Simulation summary

* bct elemental tin in I4/mmm, No. 139: WC near-Fermi-level density of states (DOS, window half-width ≈ 0.2 eV) 0.538 states/eV per atom, Fermi velocity averaged over the Fermi surface 15.14 10⁵ m/s
* Al2NP in P3m1, at 3 GPa: LDA unit cell dimension a 3.417 Å, c lattice constant 17.03 Å, density 2.863 g/cm3, nearest-neighbor distance averaged over all atoms 2.015 Å, shortest N nearest-neighbour distance 1.858 Å, maximum first-shell bond length around nitrogen 2.026 Å
* NaScF4 in R-3m: rev-vdW-DF2 (remark: doubtful) reciprocal of the direction-averaged inverse hole effective mass 2.623 m₀
* LiCr3O8 in Pnnm, No. 58, non-spin-polarized: r²SCAN calculated band-gap energy 0.00 eV
* Sr2RuSnO6 in C2/m, No. 12, under +1.5% shear between [010] and [001]: SevenNet-l3i5 (machine-learned potential) total energy per atom referenced to zero strain 0.332 meV per atom, shear stress 0.540 GPa
* spinel zinc chromite, (001) in-plane biaxial strain of +1.2%: r2SCANh (remark: not the ground state) calculated band-gap energy 3.60 eV
* AgInAsI in R3m, No. 160: LDA formation enthalpy -0.26 eV/atom
* BaSrP4O12 in P2/m, No. 10, under +0.75% shear between [100] and [010]: HSE06@PBE calculated minimum direct band gap 7.116 eV